## Mg2CdZnO4 in P4/mmm, -2% uniaxial strain along [110]
DFT-PBE results
E_strained − E_unstrained: 3.010 meV/atom
tension-positive uniaxial stress: -4.256 GPa

## tetragonal GaSe (gallium selenide) in I4/mcm, ε_[110] = +1.2%, uniaxial
DFT-PBEsol results
E_strained − E_unstrained: 0.356 meV/atom
tension-positive uniaxial stress: 0.577 GPa

## rhombohedral Al3LuO6 in R3, ε_[1-100] = -0.8%, uniaxial
DFT-PBE results
E_strained − E_unstrained: 0.562 meV/atom
tension-positive uniaxial stress: -2.217 GPa

## cubic CoMn in Pm-3m, under biaxial strain of +1.5% in the (111) plane
PET-OMat-S (machine-learned potential) results
E_strained − E_unstrained: 5.631 meV/atom
average in-plane normal stress (+ tensile, − compressive): 5.149 GPa

## hexagonal W3NbS8 in P-6m2, biaxially strained by +2.4% in the (0001) plane, cell otherwise fixed
PBE+D3(BJ) results
E_strained − E_unstrained: 16.98 meV/atom
average in-plane normal stress (+ tensile, − compressive): 6.316 GPa

## arsenopyrite iron arsenic sulfide, under biaxial strain of -4.5% in the (100) plane
PET-OMat-S (machine-learned potential) results
E_strained − E_unstrained: 80.30 meV/atom
average in-plane normal stress (+ tensile, − compressive): -21.42 GPa

## tetragonal Co3Ru3WTa in P4mm, under biaxial strain of -1.5% in the (001) plane
PET-MAD-S 1.6 (machine-learned potential) results
E_strained − E_unstrained: 7.401 meV/atom
average in-plane normal stress (+ tensile, − compressive): -6.259 GPa

## 2H-SnS2 in P-3m1, +1.8% shear strain between [1-100] and [0001]
PBE+D3(BJ) results
E_strained − E_unstrained: 0.242 meV/atom
stress in shear: 0.192 GPa